Simulation summary

CoZn2MgF8 (P-1) | DFT-PBEsol (remark: doubtful) | directional harmonic mean hole mass ⟨1/m_h*⟩⁻¹ 7.846 m_0
HgK2SeTe (P21/m) | DFT-r2SCAN | directional harmonic mean hole mass ⟨1/m_h*⟩⁻¹ 0.386 m_0